compound	space group	system	theory	remark	result
α-cristobalite SiO2(101) surface with 4.9 single silanol groups/nm²	-	reaction O-Pd(acac)* + HCOOH → O-Pd(O2CH)* + Hacac (co-reactant's ligand exchange; following O-H* + Pd(acac)2 → O-Pd(acac)* + Hacac; the grafted Pd is bonded to one O and one OH of the surface), 1.63 nm² supercell	rev-vdW-DF2//r2SCAN+rVV10	r2SCAN+rVV10 missed its lab check on barriers	activation barrier (from the adsorbed state) 1.27 eV; transition-state energy (relative to the separated reactants) 0.45 eV; reverse barrier (from the adsorbed products) 0.00 eV
monoclinic hafnium oxide	P21/c	pair made of a C atom occupying an O lattice site and a La atom occupying a Hf lattice site, charge 0, spin 1/2, on the O site with 4 Hf at a mean 2.20 Å, about C1 symmetry, nucleus: O with 4 Hf at 2.12 to 2.35 Å, 2.6 Å from the atom with the most spin	DD-PBE0 on HSE06 geometries	-	isotropic ¹⁷O hyperfine coupling a -12.5 MHz; axial ¹⁷O hyperfine coupling b (A∥ = a + 2b) -4.52 MHz; quadrupole coupling eQVzz/h of ¹⁷O -1.40 MHz; net spin on the atom (in its Voronoi cell) 0.028 electrons